Calculated properties

Formula, Symmetry, System, Method, Remark, Result, measured
Ti2Pd3, Cmcm, -, r2SCAN, -, density 8.94 g/cm³; energy above competing phases -1 meV/atom; cohesive energy 4.95 eV/atom; states at Fermi level 0.67 per eV per atom, -
Ti₂Ta₂NbC₅, "R3m, No. 160", -, r2SCAN, -, bulk modulus 300 GPa, -
Ba₂AgAu₂, "C2/m, No. 12", -, r2SCAN, -, formation energy -0.65 eV/atom, -
InSbTe₃, "P2₁/m, No. 11", -, r2SCAN+rVV10, -, volume 32.2 Å³/atom, -
ZrAl₂Ge, "I4/mmm, No. 139", -, OFR2, -, density 5.27 g/cm³; states at Fermi level 0.42 per eV per atom, -
NbV₂O₆, "P1, No. 1", -, r2SCAN, -, density 4.72 g/cm³; cohesive energy 6.34 eV/atom; states at Fermi level 0.10 per eV per atom, -
La₂Ni₄Zn₅, "Fmmm, No. 69", "(010) facet, no spin", r2SCAN, -, work function 2.75 eV, -
MnP-type cobalt monophosphide, -, -, r2SCAN, -, density 6.61 g/cm³; energy above competing phases -18 meV/atom; cohesive energy 4.55 eV/atom; states at Fermi level 0.31 per eV per atom, density = 6.402 g/cm³ (x-ray)
Ni3Sb, Pmmn, -, PBEsol, -, formation energy -0.18 eV/atom, formation enthalpy = -75.3 kJ/mol (δ)
rhombohedral bismuth ferrite, "R3c, No. 161", -, "HSE06 fit to orders, Monte Carlo", "classical, and 702 K with the quantum factor", Néel temperature by the fit to orders in HSE06 501 K, Néel temperature = 643 K (bulk form)
Bi₂Ge₃Se₆, "R3̄m, No. 166", (0001) facet, r2SCAN+rVV10, -, ionization energy 5.44 eV, -
KLu₃F₁₀, "Fm3̄m, No. 225", -, r2SCAN0, -, formation energy -4.35 eV/atom, -
LiMn2(PO4)2·2H2O, P1, -, the RPA on the spins' coupling (on r2SCAN+U's orbitals), -, lead of parallel spins by the RPA -7 meV per magnetic atom, -
TiVN, Pmn21, (110) surface, r2SCAN, -, surface energy 2.49 J/m2, -
SrPt2O6, P-31m, no spin, r2SCAN, -, volume 14.1 Å³/atom, -
corundum-type Mg₄Ta₂O₉, "P3̄c1, No. 165", -, r2SCAN, -, density 6.22 g/cm³; energy above competing phases -24 meV/atom; cohesive energy 6.31 eV/atom, -
Y₃Co₈Sn₄, "P6₃mc, No. 186", -, r2SCAN, -, calculated band gap 0.00 eV, -
ScNi₅, "F4̄3m, No. 216", "double counting: fixed, bands: r2scan, kelvin: 600", "r2SCAN+DMFT at 600 K with a fixed double counting, paramagnetic", -, paramagnet's gap by DMFT 0.0 eV; paramagnet's largest lasting local moment along one axis by DMFT 0.38 μB; largest instantaneous local moment along one axis by DMFT 1.01 μB, -
Ag₂ZrTeO₆, "R3̄, No. 148", -, AFQMC on cohesion (against r2SCAN), -, correction by AFQMC to the cohesive energy 0.03 eV per atom, -
Fe₇Ge, "R3̄m, No. 166", -, r2SCAN, -, largest atomic moment 2.80 μB; magnetisation 2.20 T; size of the spin polarisation at Fermi level 17 %; lead of parallel spins over the best other order 50 meV per magnetic atom, -
Ruddlesden-Popper Sr₃Mo₂O₇, -, -, r2SCAN, -, net magnetic moment 0.00 μB/atom, -
potassium tetrafluoroargentate(II) (K₂AgF₄), "P2₁/c, No. 14", (101̄) facet, r2SCAN, -, surface energy 0.28 J/m2, -
TaMnIr2, P4/mmm, (111) surface, r2SCAN, -, work function 4.78 eV, -
MgGa₂Se₂S₂, "R3̄m, No. 166", -, r2SCAN+rVV10, -, formation energy -1.04 eV/atom, -